Compound & System & Method & Remark & Outward kinetic energy left to the HF once it has escaped (estimated after a recoil of 1.721 eV) [eV] & Outward kinetic energy left to the HF once it has escaped (estimated after a recoil of 2.869 eV) [eV] \\
\hline
rearranged form of amorphous HfO2 with F, then modified (added HF: 5.0 per nm²) & recoil ejection of HF from the surface, kick along the outward normal to the group HF as a whole, which has 1 F-Hf bond to the surface and whose F lies 2.49 Å below the highest atom, 1.19 nm² cell at 0 K & r2SCAN molecular dynamics & not checked against measurements; a learned potential made the glass & 0.24 & 1.44 \\